[r²SCAN] tetragonal Al2CO (space group I-42d): density = 3.054 g/cm^3, mean nearest-neighbour distance = 1.922 Å, a-axis length = 4.409 Å, length of lattice vector c = 9.173 Å, ⟨d_NN⟩ (O site, 4-fold coordination) = 1.962 Å; vs experiment: Al2CO (wurtzite type, P63mc): density = 3.09 g/cm³ (X-ray density, x-ray diffraction)
[PBEsol] cubic LiMgPtP (space group F-43m): density = 7.596 g/cm^3, mean nearest-neighbour distance = 2.634 Å, a-axis length = 6.082 Å, ⟨d_NN⟩ (P site, 8-fold coordination) = 2.634 Å